Simulation summary

Calculations on an interstitial Ar atom (Ar_i) in TaC (tantalum(IV) carbide) in No. 225 (a further low-energy defect structure, host C dislodged to an off-lattice position by Ar taking its site, 6 Ta and 6 C around the Ar atom, which lies 0.40 Å from the closest ideal C site) with PBEsol on rescaled r²SCAN geometries (remark: not checked against measurements; the small cell strains the interstitial, raising its energy) yield a relative energy above the r2SCAN lowest-energy site, where Ar has 6 C and 6 Ta nearest neighbors and host C atoms are relaxed off their lattice sites, no ZPE of -0.14 eV.
Calculations on an O atom (bonded to 2 Ga and 2 Zn; 3.78 Å from the defect) at an O vacancy with one H 2.5 Å away (charge -1; as H on metal; the missing O was bonded to 2 In and 2 Zn; the metals nearest to the vacant site are In at 1.7 Å, Zn at 1.8 Å, In at 2.1 Å, Zn at 2.3 Å and Ga at 3.4 Å) in amorphous InGaZnO4 of low density (5.24 g/cm³) with LAK on r²SCAN geometries (remark: such values missed their lab check; a learned potential made the glass; it may ionize in a larger cell; metals trap two of the electrons, and in HSE06 such forms are almost never as stable as charge +1) yield a C_Q (e²qQ/h) of ¹⁷O of -2.84 MHz.